## (11-20)-oriented BaSrRhGe surface in R3m, 4.3 Å film
r²SCAN+SOC results
remark: doubtful
density of states within about 0.2 eV of the Fermi energy: 0.795 states/eV per atom

## ordered HfS1.5Se0.5 in P-3m1, two-dimensional structure, 1 layer
vdW-DF3-opt2 results
remark: doubtful: it includes the strain energy of another functional's geometry
E_f: -1.6 eV/atom

## CaMg14Zr in P4/mmm, neutral magnesium vacancy defect (site 2 of 5), 32-atom cell, from the pure elements
r²SCAN+SOC results
remark: doubtful: it includes the strain energy of another functional's geometry
defect formation enthalpy ΔH_f: 0.9 eV

## Ti2CuH2 in I4/mmm, (100) surface, 7.8 Å film
HSEsol results
density of states within about 0.2 eV of the Fermi energy: 0.363 states/eV per atom

## Rb2Sb2Al2O7 in P-3m1, nitrogen replacing oxygen (5-fold site), 1 in 14
PBEsol results
remark: doubtful
calculated largest gap near E_F: 2.118 eV

## (11-20)-oriented BaCu2Se2 surface in P-3m1, 10.4 Å film
MS-B86bl results
electron affinity: 2.1 eV

## Pd2Au16In9 in Cm, middle pair
PBEsol results
density of states within about 0.4 eV of the Fermi energy: 0.326 states/eV per atom

## Fe3Co2 in P4/mmm, (101) surface, 11.0 Å film
PBEsol results
density of states within about 0.2 eV of the Fermi energy: 0.777 states/eV per atom
spin polarization near the Fermi level: -45.43 %
maximum local spin moment: 2.947 Bohr magnetons